We ran PBEsol on rescaled r²SCAN geometries on interstitial O diffusion in rhodium aluminide (Pm-3m, #221) (remark: not checked against measurements) and found that its activation barrier for 3D migration neglecting zero-point vibrational energy is 0.16 eV and its migration energy Em for three-dimensional diffusion including r2SCAN ZPE is 0.15 eV.